Crystal & Symmetry & System & Method & Formation energy per atom [eV/atom] \\
\hline
Ti5Te & Cmmm & - & HSE06 & -0.23 \\
HfGe & P6$_{3}$/mmc & starting prototype: wurtzite & PBEsol & -0.22 \\